DFT results

When an O atom (bonded to 3 Ga; 2.87 Å from the defect) at an O vacancy with one H 3.0 Å away (charge -1; as H on metal; the missing O was bonded to 3 Ga; the metals nearest to the vacant site are Ga at 1.5 Å, Ga at 1.8 Å, Ga at 2.3 Å, Ga at 3.2 Å and Ga at 3.5 Å) in a-Ga2O3 is calculated with DFT (r2SCAN) (remark: such values missed their lab check; a learned potential made the glass; metals trap two of the electrons), the nuclear quadrupole coupling constant C_Q of ¹⁷O is 4.24 MHz and the η (EFG) is 0.54.
When H3O⁺-assisted hydrolysis of Si(OSiH3)F2–OSiH3 (a cluster mimicking SiO2) at the Si–O bond in water (microsolvated by 2 extra waters, 1 mol/L etchant, associative route) is calculated with ωB97M-V/SMD//B3LYP-D4 (remark: this method missed its lab check; probably too high, as the hydronium must stay beside the bond), the free energy of the pre-reaction complex with respect to the isolated reactants at 25 °C is 34.8 kJ mol⁻¹, the Gibbs free energy of the first transition state (Si-O bond formation) relative to the separated reactants at 25 °C is 76.7 kJ mol⁻¹, the Gibbs energy change from the separated reactants to the first intermediate (adduct) at 25 °C is 72.3 kJ mol⁻¹, the TS2 free energy referenced to the free reactants (H-transfer step, T = 25 °C) is 76.7 kJ mol⁻¹, the ΔG of the second intermediate vs. separated reactants (adduct, 25 °C) is 76.5 kJ mol⁻¹ and the free energy of adduct intermediate IM3 with respect to the isolated reactants at 25 °C is 80.6 kJ mol⁻¹.
When gaseous YCl2(NEt2) (name: dichloro(diethylamido)yttrium) is calculated with B2GP-PLYP-D3(BJ)//ωB97X-D3(BJ) (remark: not checked against measurements), the IP_vert is 8.12 eV, the adiabatic ionization energy is 7.61 eV, the EA_vert is 0.15 eV, the AEA (anion rearranges) is 0.96 eV and the vertical detachment energy of the rearranged anion is 1.19 eV.
We ran optB88-vdW//rev-vdW-DF2 on CH3Br on the Al-terminated (110) surface of D0₂₃ ZrAl3 (remark: the same calculation in rev-vdW-DF2 missed its lab check) and found that its Ead (negative = bound) is -0.46 eV and its ΔEf (vs. CH4(g), HBr(g), H2(g)) is 0.27 eV.
When an ordered monolayer of the amine C4H11N (R-NH2 → RNH2*, R = butyl) on pristine (110) face of NiAl (Γ = 4.33 molecules nm⁻², 1/cell) is calculated with r2SCAN+rVV10 on rev-vdW-DF2 geometries (remark: this kind of calculation missed its lab check; such changes were mostly too negative), the work function change upon coating is -3.04 eV.
When MoO2(acac)2 adsorbed on Mo(321) precovered with 5.4 Al per nm² (1.67 nm² cell, acac: acetylacetonate) is calculated with rev-vdW-DF2, the shortest bond from adsorbate Mo to surface Mo is 2.64 Å, the minimum bond length from adsorbed-species molybdenum to surface aluminum is 2.83 Å, the minimum bond length from adsorbed-species carbon to surface molybdenum is 2.41 Å, the minimum bond length from adsorbed-species hydrogen to surface molybdenum is 2.00 Å, the minimum bond length from adsorbed-species oxygen to surface molybdenum is 2.06 Å and the minimum bond length from adsorbed-species carbon to surface aluminum is 2.21 Å.
When an O atom (bonded to 2 In, 1 Ga and 1 Zn; 3.45 Å from the defect) at an O vacancy (charge +2; the missing O was bonded to 2 In and 1 Ga; nearest metals In at 2.0 Å, Ga at 2.1 Å, Ga at 2.5 Å, In at 2.7 Å and Ga at 3.3 Å) in amorphous InGaZnO4 (cooled at 3 K/ps) is calculated with LAK on r2SCAN geometries (remark: such values missed their lab check; a learned potential made the glass), the nuclear quadrupole coupling constant C_Q of ¹⁷O is -1.74 MHz.
We ran rev-vdW-DF2//r2SCAN+rVV10 on the removal of one surface atom as GeCl(g) on mixed H/Cl-terminated Ge(111), made from the one-H-per-top-Ge-atom surface by replacing 2.4 H per nm² with Cl (1.25 nm² surface cell) (remark: not checked against measurements; an upper bound) and found that its E_rem, lowest value among the sites found, any ligands sourced from the surface is 4.13 eV.
When Mg on Ti's site in amorphous TiB2 (mean over sites) is calculated with RPBE on r2SCAN geometries (remark: not checked against measurements; a learned potential made the glass; sites were chosen for an easy hop of the host's atom), the vacancy binding energy, Eb, with a neighbouring Ti vacancy (positive if attractive) is 0.14 eV.
When C_O point defect close to the interface of amorphous HfO2 on amorphous In2O3 (depth in a-In2O3 = 6.4 Å, relative to interface 1) is calculated with HISS (remark: one site in one model; one charge is only metastable; the glass itself may hold the carrier; includes a wider rearrangement of the stack; a lower state of another sort isn't counted; an unsure charge correction; the same calculation in HSE06 missed its lab check), the E(+6/+4) − EV, with EV of amorphous In2O3 is 3.30 eV.
When Ag(Zr) in baddeleyite (zirconia) (charge 0, spin 1/2, about C1 symmetry, nucleus: Ag with 4 O at 1.94 to 2.01 Å, part of the defect, 3.02 Å from the atom with the most spin) is calculated with r2SCAN on HSE06 geometries (remark: a lower, rearranged state exists), the site spin magnetisation (Voronoi-cell integration) is 0.006 electrons.
When Hg on C's site in C in Fd-3m (charge 0, spin 1, about C2v symmetry, nucleus: C with 4 C at 1.51 to 1.55 Å, 4.61 Å from the atom with the most spin, mean of 4 alike) is calculated with hybrid DFT (HSE06), the principal ¹³C hyperfine coupling constant of smallest magnitude is 7.49 MHz, the principal ¹³C hyperfine coupling constant of intermediate magnitude is 7.56 MHz, the ¹³C hyperfine tensor eigenvalue with the largest absolute value is 11.2 MHz and the core-polarization contribution to the ¹³C isotropic hyperfine coupling constant is -1.01 MHz.
We ran collision-limit rate theory on ωB97M-V//ωB97X-D3(BJ) on the gas-phase protolysis In(CH3O)2Cl + CH3OH → In(CH3O)3 + HCl (remark: this method missed its lab check on rates; no saddle was found, and the real rate may be far lower) and found that its log10 P_rxn per collision (upper limit, 100 °C, high-P limit) is -14.2, its log10 P_rxn per collision (upper limit, 200 °C, high-P limit) is -11.5, its log10 P_rxn per collision (upper limit, 300 °C, high-P limit) is -9.8 and its log10 P_rxn per collision (upper limit, 400 °C, high-P limit) is -8.5.
We ran ωB97M-V//ωB97X-D3(BJ) on the gas-phase dissociative ionization e⁻ + BMe2(CH2Ph) → BMe(CH2Ph) + CH3⁺ + 2 e⁻ (remark: not checked against measurements) and found that its thermochemical onset at 0 K is 14.26 eV.
We ran PBEsol (partly with r2SCAN force constants) + T-matrix on Cu(C) in 3C-silicon carbide in F-43m, No. 216 (net charge +3, off-centre Cu in the optimised geometry, akin to an interstitial with an adjacent vacancy) (remark: not checked against measurements; the defect's scattering is probably a little low; a charged defect's resonance can depend on the cell's size; from a small supercell, whose images affect the defect strongly) and found that its lowest resonance frequency of phonon scattering from scattering phase shifts, sharp and broad resonances alike is 3.7 THz.
When the reaction Zr(OCH3)3* + F* + Si(CH3)3(OCH3)(g) → Zr(OCH3)4* + SiF(CH3)3(g) at a top Zr atom (originally bonded to 6 F) on a-ZrF4 (1.39 nm² surface cell) is calculated with HSE06-D3(BJ)//r2SCAN+rVV10 (remark: not checked against measurements; a state may be metastable; one site of one small amorphous model), the reaction energy of the ligand uptake step is 0.22 eV.